Calculated properties

Formula & Space group & System & Functional & Calculated band gap E$_{g}$ [eV] \\
\hline
TiH$_{4}$As$_{2}$O$_{9}$ & I4 & start: HSE06 & GW (G₀W₀@HSE06) & 6.97 \\